Simulation summary

compound; symmetry; system; functional; remark; result
calcium zirconium oxide CaZrO3; R-3; (0001) surface, 10.1-Å-thick slab; HSE12s; doubtful: it includes the strain energy of another functional's geometry; specific surface energy 0.92 J/m²
yttrium silicide Y5Si3; I4/mcm; neutral N at an interstitial site (N_i), in the yttrium-rich limit, using a cell of 32 atoms; r2SCAN meta-GGA; -; formation energy E_f -3.17 eV